ωB97M-V//ωB97X-D3(BJ) run on the gas-phase dissociative ionization e⁻ + SiOFBr → SiOF + Br⁺ + 2 e⁻ (remark: not checked against measurements) finished: 0 K thermochemical threshold energy = 15.33 eV
PBE0-D3(BJ)//ωB97X-D3(BJ) run on the gas-phase dissociative ionization e⁻ + HiPr-fmd → (CH3)2CHNHCHNC(CH3)2⁺ + H + 2 e⁻, parent molecule: N,N'-diisopropylformamidine finished: 0 K thermochemical threshold energy = 8.67 eV
PBE0-D3(BJ)//ωB97X-D3(BJ) run on gas-phase reaction e + GeCl2(C2H4) → GeCl(C2H4) + Cl⁺ + 2e (remark: not checked against measurements) finished: 0 K thermochemical threshold energy = 16.52 eV
r2SCAN-D4//ωB97X-D3(BJ) run on gas-phase electron-impact dissociative ionization e + Mo(CO)2(NH3) → Mo(CO)2⁺ + NH3 + 2e (remark: not checked against measurements; a ground state's spin is unsure) finished: 0 K thermochemical threshold energy = 8.53 eV
PBE0-D3(BJ)//ωB97X-D3(BJ) run on electron-induced cleavage of a free OCH2CF3 molecule into neutral CF3, the HCHO⁺ fragment ion and 2 outgoing electrons, parent molecule: 2,2,2-trifluoroethoxyl radical (remark: not checked against measurements) finished: 0 K thermochemical threshold energy = 11.60 eV
r2SCAN-D4//ωB97X-D3(BJ) run on electron-induced cleavage of a free Mo(CO)5 molecule into neutral Mo(CO)4, the CO⁺ fragment ion and 2 outgoing electrons (remark: not checked against measurements) finished: 0 K thermochemical threshold energy = 15.55 eV
r2SCAN-D4//ωB97X-D3(BJ) run on gas-phase negative ion formation via e⁻ + CCl2 → CCl + Cl⁻ (remark: not checked against measurements) finished: 0 K thermochemical threshold energy = -0.22 eV
PBE0-D3(BJ)//ωB97X-D3(BJ) run on the gas-phase ion-pair formation e⁻ + GeHBr → GeH⁺ + Br⁻ + e⁻ (remark: not checked against measurements) finished: 0 K thermochemical threshold energy = 8.08 eV